{"compound": "orthorhombic Li5AlS4", "space_group": "No. 59", "method": "r2SCAN meta-GGA", "mean Bader charge on lithium atoms [e]": 0.89, "mean Bader charge on aluminum atoms [e]": 2.36, "mean Bader charge on sulfur atoms [e]": -1.70}
{"compound": "monoclinic V(SH)S", "space_group": "No. 11", "method": "r²SCAN+rVV10", "mean Bader charge on vanadium atoms [e]": 1.50, "mean Bader charge on hydrogen atoms [e]": 0.10, "mean Bader charge on sulfur atoms [e]": -0.80}
{"compound": "tetragonal TaCrP", "space_group": "No. 129", "method": "r2SCAN meta-GGA", "mean Bader charge on tantalum atoms [e]": 1.17, "mean Bader charge on chromium atoms [e]": 0.55, "mean Bader charge on phosphorus atoms [e]": -1.72}
{"compound": "hexagonal Sc3MnIn3Ge2", "space_group": "No. 189", "method": "r2SCAN meta-GGA", "mean Bader charge on scandium atoms [e]": 1.48, "mean Bader charge on manganese atoms [e]": -0.36, "mean Bader charge on indium atoms [e]": -0.35, "mean Bader charge on germanium atoms [e]": -1.53}
{"compound": "orthorhombic CaSbO(AsO4)", "space_group": "No. 19", "method": "r2SCAN meta-GGA", "mean Bader charge on calcium atoms [e]": 1.66, "mean Bader charge on antimony atoms [e]": 1.97, "mean Bader charge on arsenic atoms [e]": 2.82, "mean Bader charge on oxygen atoms [e]": -1.29}
{"compound": "Sc2HfRu3Si3", "space_group": "Amm2", "method": "r2SCAN meta-GGA", "mean Bader charge on scandium atoms [e]": 1.57, "mean Bader charge on hafnium atoms [e]": 1.67, "mean Bader charge on ruthenium atoms [e]": -0.98, "mean Bader charge on silicon atoms [e]": -0.62}
{"compound": "monoclinic Sc5Ni2Ga5", "space_group": "No. 12", "method": "r2SCAN meta-GGA", "mean Bader charge on scandium atoms [e]": 1.46, "mean Bader charge on nickel atoms [e]": -1.02, "mean Bader charge on gallium atoms [e]": -1.05}
{"compound": "trigonal Sc3PdZn2", "space_group": "No. 164", "method": "r2SCAN meta-GGA", "mean Bader charge on scandium atoms [e]": 1.51, "mean Bader charge on palladium atoms [e]": -1.97, "mean Bader charge on zinc atoms [e]": -1.28}
{"compound": "tetragonal V2Co9Pd", "space_group": "No. 123", "method": "r2SCAN meta-GGA", "mean Bader charge on vanadium atoms [e]": 1.06, "mean Bader charge on cobalt atoms [e]": -0.17, "mean Bader charge on palladium atoms [e]": -0.59}
{"compound": "rhombohedral CsLiB2Cl8", "space_group": "No. 148", "method": "r²SCAN+rVV10", "mean Bader charge on cesium atoms [e]": 0.88, "mean Bader charge on lithium atoms [e]": 0.92, "mean Bader charge on boron atoms [e]": 2.04, "mean Bader charge on chlorine atoms [e]": -0.74}
{"compound": "monoclinic Zr2TiC2", "space_group": "No. 12", "method": "r2SCAN meta-GGA", "mean Bader charge on zirconium atoms [e]": 1.60, "mean Bader charge on titanium atoms [e]": 1.15, "mean Bader charge on carbon atoms [e]": -2.17}
{"compound": "tetragonal Sc5GeBi4", "space_group": "No. 87", "method": "r²SCAN+rVV10", "mean Bader charge on scandium atoms [e]": 1.55, "mean Bader charge on germanium atoms [e]": -1.86, "mean Bader charge on bismuth atoms [e]": -1.47}
{"compound": "SrBi2ZrO6", "space_group": "R3", "method": "r2SCAN meta-GGA", "mean Bader charge on strontium atoms [e]": 1.61, "mean Bader charge on bismuth atoms [e]": 1.89, "mean Bader charge on zirconium atoms [e]": 2.61, "mean Bader charge on oxygen atoms [e]": -1.33}
{"compound": "orthorhombic SrRh6Sn6", "space_group": "No. 71", "method": "r2SCAN meta-GGA", "mean Bader charge on strontium atoms [e]": 1.31, "mean Bader charge on rhodium atoms [e]": -0.63, "mean Bader charge on tin atoms [e]": 0.41}
{"compound": "Hf2Ni2InSb", "space_group": "Pm", "method": "r2SCAN meta-GGA", "mean Bader charge on hafnium atoms [e]": 1.58, "mean Bader charge on nickel atoms [e]": -1.15, "mean Bader charge on indium atoms [e]": -0.30, "mean Bader charge on antimony atoms [e]": -0.56}
{"compound": "monoclinic In2Se5", "space_group": "No. 15", "method": "r²SCAN+rVV10", "mean Bader charge on indium atoms [e]": 1.12, "mean Bader charge on selenium atoms [e]": -0.45}
{"compound": "CaTiN2", "space_group": "P4/nmm", "method": "r2SCAN meta-GGA", "mean Bader charge on calcium atoms [e]": 1.50, "mean Bader charge on titanium atoms [e]": 1.98, "mean Bader charge on nitrogen atoms [e]": -1.74}
{"compound": "rhombohedral RbK2BiCl6", "space_group": "No. 146", "method": "r²SCAN+rVV10", "mean Bader charge on rubidium atoms [e]": 0.87, "mean Bader charge on potassium atoms [e]": 0.87, "mean Bader charge on bismuth atoms [e]": 1.77, "mean Bader charge on chlorine atoms [e]": -0.73}
{"compound": "ScMg5Rh6", "space_group": "Cmmm", "method": "r2SCAN meta-GGA", "mean Bader charge on scandium atoms [e]": 1.55, "mean Bader charge on magnesium atoms [e]": 1.58, "mean Bader charge on rhodium atoms [e]": -1.58}
{"compound": "monoclinic Pd3Au4Zn", "space_group": "No. 12", "method": "r2SCAN meta-GGA", "mean Bader charge on palladium atoms [e]": -0.03, "mean Bader charge on gold atoms [e]": -0.13, "mean Bader charge on zinc atoms [e]": 0.61}
{"compound": "orthorhombic V3Co2Rh3", "space_group": "No. 47", "method": "r2SCAN meta-GGA", "mean Bader charge on vanadium atoms [e]": 1.05, "mean Bader charge on cobalt atoms [e]": -0.30, "mean Bader charge on rhodium atoms [e]": -0.85}
{"compound": "orthorhombic Ta5Nb", "space_group": "No. 65", "method": "r2SCAN meta-GGA", "mean Bader charge on tantalum atoms [e]": -0.04, "mean Bader charge on niobium atoms [e]": 0.18}
{"compound": "hexagonal BaAg6In4", "space_group": "No. 174", "method": "r2SCAN meta-GGA", "mean Bader charge on barium atoms [e]": 1.27, "mean Bader charge on silver atoms [e]": -0.34, "mean Bader charge on indium atoms [e]": 0.19}
{"compound": "monoclinic NiRu2Rh2", "space_group": "No. 15", "method": "r2SCAN meta-GGA", "mean Bader charge on nickel atoms [e]": 0.13, "mean Bader charge on ruthenium atoms [e]": 0.10, "mean Bader charge on rhodium atoms [e]": -0.17}
{"compound": "orthorhombic Ba3Ni2Zn", "space_group": "No. 62", "method": "r2SCAN meta-GGA", "mean Bader charge on barium atoms [e]": 0.96, "mean Bader charge on nickel atoms [e]": -1.19, "mean Bader charge on zinc atoms [e]": -0.49}
{"compound": "monoclinic C14H20FNOS", "space_group": "No. 4", "method": "r²SCAN+rVV10", "mean Bader charge on carbon atoms [e]": 0.06, "mean Bader charge on hydrogen atoms [e]": 0.04, "mean Bader charge on oxygen atoms [e]": -1.34, "mean Bader charge on nitrogen atoms [e]": -1.23, "mean Bader charge on sulfur atoms [e]": 1.69, "mean Bader charge on fluorine atoms [e]": -0.70}
{"compound": "orthorhombic KCu4Cl7", "space_group": "No. 31", "method": "r²SCAN+U+rVV10", "mean Bader charge on potassium atoms [e]": 0.90, "mean Bader charge on copper atoms [e]": 0.81, "mean Bader charge on chlorine atoms [e]": -0.59}
{"compound": "Na4Ac3NpS8", "space_group": "R-3m", "method": "r²SCAN+rVV10", "mean Bader charge on sodium atoms [e]": 0.87, "mean Bader charge on actinium atoms [e]": 2.04, "mean Bader charge on neptunium atoms [e]": 1.90, "mean Bader charge on sulfur atoms [e]": -1.43}
{"compound": "orthorhombic V5WMo6", "space_group": "No. 71", "method": "r2SCAN meta-GGA", "mean Bader charge on vanadium atoms [e]": 0.68, "mean Bader charge on tungsten atoms [e]": -0.34, "mean Bader charge on molybdenum atoms [e]": -0.51}
{"compound": "orthorhombic SrAlSb", "space_group": "No. 62", "method": "r²SCAN+rVV10", "mean Bader charge on strontium atoms [e]": 1.40, "mean Bader charge on aluminum atoms [e]": 0.46, "mean Bader charge on antimony atoms [e]": -1.86}
{"compound": "orthorhombic HfIrCu", "space_group": "No. 63", "method": "r2SCAN meta-GGA", "mean Bader charge on hafnium atoms [e]": 1.77, "mean Bader charge on iridium atoms [e]": -1.70, "mean Bader charge on copper atoms [e]": -0.07}
{"compound": "Sr3GaSn3", "space_group": "C2/m", "method": "r2SCAN meta-GGA", "mean Bader charge on strontium atoms [e]": 1.33, "mean Bader charge on gallium atoms [e]": -0.47, "mean Bader charge on tin atoms [e]": -1.17}